Computed values

formula & space group & method & calculated minimum direct band gap [eV] & calculated E$_{g}$^SOC [eV] \\
\hline
Sn$_{2}$Sb$_{2}$Te$_{5}$ & P$\bar{3}$m1 & HSE06 & 0.44 & 0.12 \\